an O vacancy with added S near the interface of amorphous Al2O3 on amorphous InGaZnO4, 1.5 Å into the amorphous InGaZnO4 from interface 1; hybrid DFT (HSE06) (remark: one site in one model; the glass itself may hold the carrier; this method missed its lab check); transition level above valence band of amorphous InGaZnO4 (+2/0): 1.89 eV
gas-phase dissociation InMe2(NMe2) → InMe(NMe2) + CH3; CCSD(T)//ωB97X-D3(BJ) (remark: not checked against measurements); bond dissociation energy at 0 K: 2.75 eV
Br/Al(110) with 4.4 Br atoms nm⁻² adsorbed on the originally clean surface, periodic surface cell, 0.90 nm² in area; r2SCAN+rVV10; mean Bader charge before the modification (surface Al bonded to 1 Br of the added atoms): -0.07 e; mean Bader charge after the modification (surface Al bonded to 1 Br of the added atoms): 0.46 e; mean length of the intact back bonds to Al before the modification (surface Al bonded to 1 Br of the added atoms): 2.789 Å; mean length of the intact back bonds to Al after the modification (surface Al bonded to 1 Br of the added atoms): 2.805 Å
amorphous Al2O3 surface bearing 7.2 OH groups per nm², Mo(CO)6 adsorbed on a full inhibitor layer of ethanethiol (bound by EtSH + OH* → C2H5S* + H2O; 4.5 per nm²), 1.11 nm² of surface per supercell; transition-state theory on r2SCAN+rVV10 (remark: not checked against measurements; one patch of a glass that a learned potential made; the slab has a lower form; with estimated vibrations); Arrhenius activation energy of molecular desorption (250 °C): 0.37 eV; log10 of the prefactor of molecular desorption in s⁻¹ (250 °C): 16.4; log10 of the rate constant of molecular desorption in s⁻¹ (150 °C): 12.0; log10 of the rate constant of molecular desorption in s⁻¹ (250 °C): 12.9
Si(001)-2x1:H, reaction Si3H8(g) + H* → Si2H5* + SiH4(g) (exchange with a surface group; the molecule's Si atom gives one of its own H atoms to the leaving group, and takes the surface's) at a surface Ge atom next to Ge, slab model with a 2.36 nm² lateral cell; transition-state theory on r2SCAN+rVV10 (remark: not checked against measurements); log10 of the rate constant of crossing the barrier in s⁻¹ (from the adsorbed state, 800 °C): 4.3; log10 of the rate constant of crossing the barrier in s⁻¹ (from the adsorbed state, 1000 °C): 5.6
vacant O site in amorphous In–Ga oxide (In:Ga = 2:1), 180-atom cell, configuration 1; HSE06 (relaxed in HSE06) (remark: a learned potential made the glass; not checked against measurements; the RPA puts such levels lower in energy); transition level below conduction band (+2/0, between each charge's most stable site): -0.47 eV
amorphous SiBCN (hydrogen content 8 at.%, cell composition Si28B24N54C8H10), reaction Si-N + H2O → Si-OH + H-N of one molecule with one Si-N bond, mean of representative bonds, n = 3; PBE0-D3(BJ) on r2SCAN+rVV10 geometries (remark: barely checked against measurements; the glass is a bond-switching model; this glass's gap and easiest reactions may be those of defects; probably about 0.2 eV too low, to judge by coupled cluster on molecules; many such bonds gave no path; at some sites the attacked bond doesn't fully break; at some sites it includes the molecule's move from another atom, where it may react more easily); activation barrier (from the molecule's lowest state beside the bond): 1.61 eV
dissociation of adsorbed SiI4 into SiI3* and I* on Si-terminated CoSi2(111); RPBE//rev-vdW-DF2; energy of the transition state relative to the gas-phase reactant: 0.69 eV
reaction Al(acac)(CH3)* → Al(acac)* + CH3* on Al/Rh-terminated RhAl(110), acac: acetylacetonate; optB88-vdW//rev-vdW-DF2 (remark: the same calculation in rev-vdW-DF2 missed its lab check); activation barrier from the adsorbed reactant: 1.10 eV
HCHO surface species on C54-TiSi2(131) with Si and Ti in the outermost layer (axis lengths a < b < c); rev-vdW-DF2 (remark: this method missed its lab check); adsorption energy (negative if bound): -2.31 eV; formation energy (against CH4(g), H2O(g) and H2(g)): 0.03 eV
aqueous cleavage of the Si-O bond of Si(OCH3)2(CH=CH2)-OCH3 by acid hydrolysis with H3O⁺, associative attack at 1 molar etchant, with 3 more water molecules included explicitly; ωB97M-V/C-PCM//B3LYP-D4 (remark: this method missed its lab check; probably too high, as the hydronium must stay beside the bond); Gibbs energy barrier at 25 °C (largest rise from the reactants or any minimum reached first): 77.7 kJ/mol; log10 of the Eyring rate per bond in s⁻¹ (25 °C, 1 mol/L of etchant): -0.8
the 180° domain wall on (21-30) in wurtzite Al0.546Sc0.454N, an IDB* with a kink every 2½ cells, whose step moves those kinks, one random arrangement of 216 sites; HSE06 on r2SCAN+rVV10 geometries (remark: not checked against measurements); wall energy: 191 mJ/m²
additional H2O unit in noncrystalline InGaZnO4 (present as the molecule or as two hydroxyl species), at a site beside a void where it rests at charge 0 as two hydroxyls, with O bonded to Ga at 1.96 Å, Zn at 2.12 Å, In at 2.40 Å, and O bonded to Ga at 1.98 Å, Zn at 1.99 Å; HSE06 (relaxed in HSE06) (remark: a learned potential made the glass; not checked against measurements, and a related check on crystals missed; one site in one model); energy as two hydroxyls less that as the whole molecule: -0.45 eV
HfF4(100) with a single HfF4 unit added, reaction Hf(acac)2* + F* + Sn(acac)2(g) → Hf(acac)3* + SnF(acac)(g) at the added Hf atom (originally bonded to 6 F), periodic surface cell, 1.52 nm² in area; r2SCAN+rVV10 (remark: not checked against measurements; a state may be metastable; crowded by its periodic images); reaction energy of the ligand's uptake: -0.54 eV
Zr–O scission reaction between HCl and a water-solvated zirconium silicate cluster (Zr(OH)3-OSi(OH)3), via initial addition of the incoming ligand to the metal, 1 M etchant as a preformed complex, 3 added explicit waters; PBE0-D3(BJ)/SMD//B3LYP-D4 (remark: this method missed its lab check; the change with temperature is unreliable; the vibrations don't confirm a saddle; the metal has fewer neighbors than in many solids, so may react far more easily than its film; the metal may hold too few waters; ωB97M-V's barriers on metals are below measured ones; forms with a further bridge, which can be much lower, were left out); log10 of the Eyring rate per bond in s⁻¹ (80 °C, 1 mol/L of preassociated etchant): 3.7
monoclinic HfO2 (space group P21/c), interstitial Hf, charge +1, spin 1/2, about C1 symmetry, nucleus: O with 4 Hf at 2.11 to 2.25 Å, 3.35 Å from the atom with the most spin; r2SCAN on HSE06 geometries; quadrupole coupling eQVzz/h of ¹⁷O: -0.92 MHz; net spin on the atom (in its Voronoi cell): 0.049 electrons